DFT results

Mn₂VGa (Fm-3m) was studied in r2SCAN, where its mean on-site force constant Φii of Mn equals 121 N/m, its mean on-site force constant Φii of V equals 131 N/m and its mean on-site force constant Φii of Ga equals 131 N/m.

Sc₃TlB (Pm-3m) was studied in r2SCAN, where its mean on-site force constant Φii of Sc equals 101 N/m, its mean on-site force constant Φii of Tl equals 50 N/m and its mean on-site force constant Φii of B equals 146 N/m.

BaMgO₂ (P3₁21) was studied in r2SCAN, where its mean on-site force constant Φii of Ba equals 106 N/m, its mean on-site force constant Φii of Mg equals 229 N/m and its mean on-site force constant Φii of O equals 145 N/m.

Within r²SCAN+rVV10, Ag₂HgGeTe₄ (I-4) is found to have a mean on-site force constant Φii of Ag of 53 N/m, a mean on-site force constant Φii of Hg of 64 N/m, a mean on-site force constant Φii of Ge of 148 N/m and a mean on-site force constant Φii of Te of 109 N/m.

Fe₃O₂(PO₄)₂ (P2₁/c) was studied in r²SCAN+U, where its mean on-site force constant Φii of Fe equals 285 N/m, its mean on-site force constant Φii of P equals 956 N/m and its mean on-site force constant Φii of O equals 314 N/m.

Ba₃ZnSb₂O₉ (P-3m1) was studied in r2SCAN, where its mean on-site force constant Φii of Ba equals 121 N/m, its mean on-site force constant Φii of Zn equals 104 N/m, its mean on-site force constant Φii of Sb equals 532 N/m and its mean on-site force constant Φii of O equals 164 N/m.

Within r²SCAN+rVV10, Bi₈Te₉ (R-3m) is found to have a mean on-site force constant Φii of Bi of 74 N/m and a mean on-site force constant Φii of Te of 66 N/m.

Within r2SCAN, ScPdGa (Pnma) is found to have a mean on-site force constant Φii of Sc of 91 N/m, a mean on-site force constant Φii of Pd of 107 N/m and a mean on-site force constant Φii of Ga of 119 N/m.

Rb₃AsSe₄ (Pnma) was studied in r²SCAN+rVV10, where its mean on-site force constant Φii of Rb equals 28 N/m, its mean on-site force constant Φii of As equals 253 N/m and its mean on-site force constant Φii of Se equals 89 N/m.

silver tellurate (C2/m) was studied in r2SCAN, where its mean on-site force constant Φii of Ag equals 86 N/m, its mean on-site force constant Φii of Te equals 599 N/m and its mean on-site force constant Φii of O equals 191 N/m.

LiCu₂AsS₄ (I-42m) was studied in r2SCAN, where its mean on-site force constant Φii of Li equals 43 N/m, its mean on-site force constant Φii of Cu equals 66 N/m, its mean on-site force constant Φii of As equals 253 N/m and its mean on-site force constant Φii of S equals 136 N/m.

Ag₃Sn₂Si₃P₆ (I-43m) was studied in r2SCAN, where its mean on-site force constant Φii of Ag equals 56 N/m, its mean on-site force constant Φii of Sn equals 124 N/m, its mean on-site force constant Φii of Si equals 233 N/m and its mean on-site force constant Φii of P equals 182 N/m.

Within r2SCAN, YPt₂In (P6₃/mmc) is found to have a mean on-site force constant Φii of Y of 107 N/m, a mean on-site force constant Φii of Pt of 104 N/m and a mean on-site force constant Φii of In of 134 N/m.

WC-type ruthenium monoboride was studied in r2SCAN, where its mean on-site force constant Φii of Ru equals 389 N/m and its mean on-site force constant Φii of B equals 190 N/m.

Within r2SCAN, Cu₂Ga₂SeS₃ (C2) is found to have a mean on-site force constant Φii of Cu of 65 N/m, a mean on-site force constant Φii of Ga of 169 N/m, a mean on-site force constant Φii of Se of 158 N/m and a mean on-site force constant Φii of S of 163 N/m.

GaAlSb₂ (I-42d) was studied in r²SCAN+rVV10, where its mean on-site force constant Φii of Ga equals 128 N/m, its mean on-site force constant Φii of Al equals 135 N/m and its mean on-site force constant Φii of Sb equals 151 N/m.

MgGaAlTe₄ (I-4) was studied in r²SCAN+rVV10, where its mean on-site force constant Φii of Mg equals 80 N/m, its mean on-site force constant Φii of Ga equals 125 N/m, its mean on-site force constant Φii of Al equals 138 N/m and its mean on-site force constant Φii of Te equals 107 N/m.

Bi3ScO6 (R-3) was studied in r2SCAN, where its mean on-site force constant Φii of Bi equals 202 N/m, its mean on-site force constant Φii of Sc equals 217 N/m and its mean on-site force constant Φii of O equals 128 N/m.

cobalt orthoborate (P2₁2₁2) was studied in r²SCAN+U, where its mean on-site force constant Φii of Co equals 169 N/m, its mean on-site force constant Φii of B equals 592 N/m and its mean on-site force constant Φii of O equals 316 N/m.

Within r²SCAN+rVV10, lanthanum oxyiodide (P4/nmm) is found to have a mean on-site force constant Φii of La of 182 N/m, a mean on-site force constant Φii of O of 134 N/m and a mean on-site force constant Φii of I of 48 N/m.

Within r²SCAN+rVV10, thallium bismuth selenide (R-3m) is found to have a mean on-site force constant Φii of Tl of 25 N/m, a mean on-site force constant Φii of Bi of 72 N/m and a mean on-site force constant Φii of Se of 63 N/m.

KPrS₂ (R-3m) was studied in r²SCAN+rVV10, where its mean on-site force constant Φii of K equals 38 N/m, its mean on-site force constant Φii of Pr equals 129 N/m and its mean on-site force constant Φii of S equals 87 N/m.

Within r2SCAN, nickel dicyanamide (P4₂/mnm) is found to have a mean on-site force constant Φii of Ni of 184 N/m, a mean on-site force constant Φii of C of 950 N/m and a mean on-site force constant Φii of N of 654 N/m.

olivine-type NaEuGeO₄ was studied in r2SCAN, where its mean on-site force constant Φii of Na equals 59 N/m, its mean on-site force constant Φii of Eu equals 212 N/m, its mean on-site force constant Φii of Ge equals 568 N/m and its mean on-site force constant Φii of O equals 211 N/m.

Ti₂AlC (R-3m) was studied in r2SCAN, where its mean on-site force constant Φii of Ti equals 248 N/m, its mean on-site force constant Φii of Al equals 81 N/m and its mean on-site force constant Φii of C equals 269 N/m.

Within r²SCAN+rVV10, HgZnTe2 (Cm) is found to have a mean on-site force constant Φii of Hg of 67 N/m, a mean on-site force constant Φii of Zn of 82 N/m and a mean on-site force constant Φii of Te of 114 N/m.

Within r2SCAN, BYF (C2/m) is found to have a mean on-site force constant Φii of Ba of 94 N/m, a mean on-site force constant Φii of Y of 267 N/m and a mean on-site force constant Φii of F of 98 N/m.

Mn₃In₂Cl₈ (C2/m) was studied in r²SCAN+U+rVV10, where its mean on-site force constant Φii of Mn equals 86 N/m, its mean on-site force constant Φii of In equals 24 N/m and its mean on-site force constant Φii of Cl equals 57 N/m.

Within r²SCAN+U, cadmium manganite (I4₁/amd) is found to have a mean on-site force constant Φii of Cd of 161 N/m, a mean on-site force constant Φii of Mn of 310 N/m and a mean on-site force constant Φii of O of 200 N/m.

Within r2SCAN, Ni₄Ge₃Si (P2₁/m) is found to have a mean on-site force constant Φii of Ni of 147 N/m, a mean on-site force constant Φii of Ge of 159 N/m and a mean on-site force constant Φii of Si of 155 N/m.

SrAl2Cl8 (P2/c) was studied in r²SCAN+rVV10, where its mean on-site force constant Φii of Sr equals 70 N/m, its mean on-site force constant Φii of Al equals 266 N/m and its mean on-site force constant Φii of Cl equals 95 N/m.

Within r²SCAN+rVV10, K₂AgAs (Cmcm) is found to have a mean on-site force constant Φii of K of 28 N/m, a mean on-site force constant Φii of Ag of 76 N/m and a mean on-site force constant Φii of As of 89 N/m.